Simulation summary

## AlH2(MeCp) adsorbed on Al/Sc-terminated Al3Sc(111)
rev-vdW-DF2 results
remark: some starts fell apart, so it may be short-lived
largest Al-H bond length inside the adsorbate: 1.81 Å